Calculated properties

With PBEsol, we obtain for Hf5N2 (space group C2/c) a formation energy of -1.1 eV/atom.
With r2SCAN, we obtain for L12 Ir3Pa a formation energy of -0.9 eV/atom.